Cr2KSi2O8 (C2/m, no. 12)
functional: r²SCAN
remark: the magnetic order is undecided
maximum local magnetic moment: 2.09 μ_B
μ_0M_s: 0.45 T
abs((N_↑ − N_↓)/(N_↑ + N_↓)) at EF: 100 %
energy of the lowest non-ferromagnetic order relative to the ferromagnetic state: 0.0 meV per magnetic atom

V5Li2F12 (P2, no. 3)
functional: GGA-PBE
maximum local magnetic moment: 2.25 μ_B
μ_0M_s: 0.48 T
energy of the lowest non-ferromagnetic order relative to the ferromagnetic state: -69 meV per magnetic atom